Computed values

Within Meep, on r2SCAN, Y₂CoRu₃Si₄ in P-4m2 is found to have an ER of the wire-grid polarizer (WGP) at 365 nm of 21.4 dB and a WGP transmittance at 365 nm of 66 %.
AgAl₅Se₈ in P-42m was studied in a fit to the RPA's screening (on r2SCAN's bands), where its range-separation parameter equals 1.19 Å⁻¹.
Within DFT-r2SCAN, cubic Laves phase ScCo₂ (NSP calculation) is found to have a crystallographic density D_x of 6.94 g cm⁻³, a cohesive energy (E_coh) of 4.62 eV per atom and a Fermi-level density of states of 0.97 per eV per atom.
Hg₂SeS in P-4m2 was studied in DFT (LDA), where its modulus of elasticity in shear equals 15 GPa and its elastic modulus (E) equals 42 GPa.
The (20-1) surface of Rb2Mn3O4 in C2/c was studied in DFT-r2SCAN, where its surface energy γ equals 0.6 J m-2.
Ga₈SbAs₇ in F-43m was studied in DFT-r2SCAN, where its crystallographic density D_x equals 5.32 g cm⁻³, its ΔE vs. competing phases equals 18 meV/atom and its cohesive energy (E_coh) equals 3.24 eV per atom.
Within DFT-r2SCAN, the (01-12) surface of CaNi3 in R-3m is found to have a surface energy γ of 1.5 J m-2.
chalcopyrite MgSnP₂ was studied in DD-RSH-CAM with spin-orbit coupling, where its computed E_g equals 2.3 eV.
As measured, ZnTe (F-43m) has a band gap of 2.26 eV (298 K). Within DFT-PBEsol, zinc telluride (ZnTe) is found to have a computed E_g of 1.2 eV.
Within DFT-r2SCAN, the (11-1) surface of Ca2Pt2In in C2/c is found to have a work function of 3.3 eV.
CuV2O6 in P-1 was studied in Meep, on r2SCAN+U with the gap of HSE06, where its ER of the wire-grid polarizer (WGP) at 193 nm equals 42.9 dB.
FeZn₂ in I4/mmm was studied in DFT-r2SCAN, where its crystallographic density D_x equals 7.91 g cm⁻³, its ΔE vs. competing phases equals 12 meV/atom, its cohesive energy (E_coh) equals 2.54 eV per atom and its Fermi-level density of states equals 0.38 per eV per atom.